Simulation summary

Zn2SnSe3S (Cm) / HSE / mean interatomic distance between selenium and its 3 nearest neighbouring atoms 2.500 angstrom / mean interatomic distance between sulfur and its 3 nearest neighbouring atoms 2.386 angstrom
AgSbSe3 (C2/m) / r²SCAN / mean interatomic distance between selenium and its 3 nearest neighbouring atoms 2.689 angstrom
HfSn2S2Te3Se (Cm) / rev-vdW-DF2 / mean interatomic distance between selenium and its 3 nearest neighbouring atoms 2.708 angstrom / mean interatomic distance between tellurium and its 3 nearest neighbouring atoms 3.029 angstrom
MnPtSe4 (P2/m) / r2SCAN+rVV10 / mean interatomic distance between selenium and its 3 nearest neighbouring atoms 2.511 angstrom